First-principles data

According to rev-vdW-DF2//r2SCAN+rVV10, the etch step (*Ge)(*GeF)2GeF + H2O(g) → (*Ge)(*GeF)2Ge(OH) + HF(g) (H2O replacing F) on F/Ge(110) at a coverage of one F on every top-layer Ge atom (1.36 nm² slab model) (remark: not checked against measurements) has an energy of adsorption before reaction (negative = favourable) of -0.54 eV, a reaction energy from separated reactants to separated products of 0.01 eV, a reaction energy before product desorption (relative to isolated reactants) of -0.20 eV and an E_des of the gaseous product of 0.20 eV. At the RPBE//r2SCAN+rVV10 level, the reaction O-Ge(OEt)3* + Sb(SiMe3)3 → O-Ge(OEt)2(Sb(SiMe3)2)* + SiMe3(OEt) (ligand swap with a co-reactant; following O-H* + Ge(OEt)4 → O-Ge(OEt)3* + EtOH; the grafted Ge is bonded to one O of the surface) on α-cristobalite SiO2(101) terminated by 4.9 non-geminal single silanol groups per nm² (lateral cell area of 1.63 nm²) (remark: not checked against measurements) shows a ΔE_ads before reaction (negative if bound) of 0.81 eV, a reaction energy from separated reactants to separated products of -0.88 eV, an overall reaction energy at the best site found, separated reactants to separated products of -0.85 eV, an energy of the adsorbed products relative to the separated reactants, before desorption of -0.40 eV and a ΔE_des of the gaseous product of -0.47 eV. According to HSE06-D3(BJ)//r2SCAN+rVV10, the etch step (*Si)SiCl3 + H2O(g) → *SiH + SiCl3(OH)(g) (H2O breaking the last Si-Si back bond; once the site has reacted with 2 Cl2) on Si(100)-(2×1), with one Cl on each dimer atom (1.18 nm² cell) (remark: not checked against measurements; includes the strain of a crowded layer) has an energy of adsorption before reaction (negative = favourable) of -0.11 eV. At the rev-vdW-DF2//r2SCAN+rVV10 level, the etch step (*N)2(*NH)Si(NH2) + HCl(g) → (*N)2(*NH)SiCl + NH3(g) (HCl replacing NH2) on amorphous Si3N4 with 4.3 NH2 and 4.3 NH per nm² (at the Si that starts bonded to N at 1.71, N at 1.71, N at 1.81 and N at 1.85 Å, whose 1.71 Å bond breaks, 1.16 nm² cell) (remark: not checked against measurements; a proton is already shared or passed in the adsorbed state; one patch of a glass that a learned potential made; one site of one small amorphous model; the surface is metastable, as it has a lower form) shows an energy of adsorption before reaction (negative = favourable) of -1.13 eV.